## N2H4 on the (10-11) surface of ruthenium
detailed balance with unit sticking on RPBE//rev-vdW-DF2 results
remark: the same calculation in rev-vdW-DF2 missed its lab check on binding energies
log10 of the desorption rate constant in s⁻¹ (200 °C): 7.7
log10 of the desorption rate constant in s⁻¹ (300 °C): 9.3
log10 of the desorption rate constant in s⁻¹ (400 °C): 10.4

## C2H2 on the (111) surface of molybdenum
detailed balance with unit sticking on optB88-vdW//rev-vdW-DF2 results
remark: the same calculation in rev-vdW-DF2 missed its lab check on binding energies
log10 of the desorption rate constant in s⁻¹ (200 °C): -17.5
log10 of the desorption rate constant in s⁻¹ (300 °C): -11.5
log10 of the desorption rate constant in s⁻¹ (400 °C): -7.3

## SiH4 adsorbed on Si-terminated tetragonal MoSi2(112)
detailed balance with unit sticking on r²SCAN+rVV10//rev-vdW-DF2 results
remark: the same calculation in rev-vdW-DF2 missed its lab check on binding energies
log10 of the desorption rate constant in s⁻¹ (200 °C): 11.5
log10 of the desorption rate constant in s⁻¹ (300 °C): 11.7
log10 of the desorption rate constant in s⁻¹ (400 °C): 11.9

## HF adsorbed on Rh(211)
detailed balance with unit sticking on optB88-vdW//rev-vdW-DF2 results
remark: the same calculation in rev-vdW-DF2 missed its lab check on binding energies
log10 of the desorption rate constant in s⁻¹ (200 °C): 10.6
log10 of the desorption rate constant in s⁻¹ (300 °C): 11.1
log10 of the desorption rate constant in s⁻¹ (400 °C): 11.5